We ran PBEsol on Ge3SSeTe (P3m1) and found that its mean atomic volume is 22.3 Å³ per atom.
We ran SevenNet-l3i5 (machine-learned potential) on PbAl2B2O7 (R32) and found that its ΔEf is -2.50 eV/atom.
We ran PET-MAD-S 1.6 (machine-learned potential) on barium strontium niobium oxide (Ba3SrNb2O9) (P-3m1) (+3% biaxial strain in the (0001) plane, other dimensions held) and found that its total energy per atom referenced to zero strain is 20.75 meV per atom and its average in-plane stress (σxx + σyy)/2 (tensile > 0) is 6.599 GPa.
When a sheet of NbS2 is calculated with r2SCAN, the E_vac − EF is 5.41 eV.
When intermetallic PdNi (P-6m2) (+0.75% biaxial strain in the (10-10) plane) is calculated with PBEsol, the c is 4.205 Å, the density ρ is 10.64 g/cm^3, the mean distance to the closest neighbouring atom is 2.602 Å, the shortest Pd–X distance (X in the first shell) is 2.602 Å, the distance from palladium to the furthest atom in its first coordination sphere is 2.681 Å and the out-of-plane strain ε⊥ for the (10-10) orientation is -0.784 %.
We ran r2SCAN on CdMg (P-6m2) and found that its density of states N(E) averaged over approximately EF ± 0.2 eV is 0.287 states/eV per atom.
When tantalum lead sulfide (TaPbS2) (P63/mmc) is calculated with AM05, the ΔEf is -0.92 eV/atom.
When HfZr3O8 (Cmmm) (at 6 GPa) is calculated with PET-MAD-S 1.6 (machine-learned potential), the mean atomic volume is 10.6 Å³ per atom.
When intermetallic CoGa3 (P42/mnm) (+1% uniaxial strain along [100]) is calculated with PW91, the density of states N(E) averaged over approximately EF ± 0.4 eV is 0.399 states/eV per atom.
When rubidium potassium manganese fluoride (RbKMnF4) (I4mm) is calculated with PBE, the cell length a is 4.288 Å, the c is 13.71 Å, the density ρ is 3.366 g/cm^3, the mean distance to the closest neighbouring atom is 2.303 Å, the shortest F–X distance (X in the first shell) is 2.114 Å and the distance from fluorine to the furthest atom in its first coordination sphere is 2.149 Å.
We ran CHGNet 0.3.0 (machine-learned potential) on iridium silicide (IrSi) (P213) (+0.5% uniaxial strain along [001]) and found that its total energy per atom referenced to zero strain is -0.048 meV per atom and its applied uniaxial stress (σ > 0 for tension) is -0.157 GPa.
When copper indium aluminum oxide (Cu2InAlO4) (P-3m1) is calculated with PBE, the G_VRH is 47.61 GPa, the Hill Young's modulus EH is 128.7 GPa, the elastic stiffness coefficient c11 is 197.6 GPa, the elastic stiffness coefficient c13 is 95.66 GPa and the elastic stiffness coefficient c33 is 397.4 GPa.
When ZnGe2SnO5 (P3m1) is calculated with rVV10, the bulk modulus B0 is 51 GPa.
We ran PBE+D3(BJ) on InAl2B3N6 (Amm2) and found that its mean atomic volume is 10.4 Å³ per atom.
We ran PBE on HoCoNiSb2 (P4/nmm) and found that its cell length a is 4.350 Å and its c is 10.21 Å.
We ran r2SCAN on 1T-PtTe2 and found that its density of states N(E) averaged over approximately EF ± 0.2 eV is 0.389 states/eV per atom and its ⟨vF⟩ is 5.512 10⁵ m/s.
We ran PBE+D3(BJ) on copper silver bromide (Cu3AgBr4) (P-43m) and found that its calculated lowest direct bandgap is 0.443 eV.
We ran r2SCAN on Ta3Hg (Pm-3m) and found that its mean atomic volume is 18.3 Å³ per atom.
We ran EAM (force field) on TiPd3Al2 (P-3m1) (remark: without LO-TO splitting) and found that its ω_max(Γ) is 236 cm⁻¹.
We ran PBEsol on ordered Sr0.25Ca0.75F2 (Pm-3m) (+3% uniaxial strain along [111]) and found that its mean atomic volume is 14.1 Å³ per atom.
We ran PBEsol on SnSi3C2Ge2 (Pm) (+2.4% shear strain between [001] and [010]) and found that its calculated band gap Eg is 0.00 eV.
We ran PET-OMAD-S (machine-learned potential) on Sn3Ge5 (Cm) and found that its ΔEf is 0.07 eV/atom.
When cubic CsGeI3 (Pm-3m) is calculated with LDA, the me* is 0.10 m0.
When ordered Zr0.25Ti0.75Si (Cc) is calculated with PET-MAD-S 1.6 (machine-learned potential) (remark: without LO-TO splitting), the ω_max(Γ) is 469 cm⁻¹.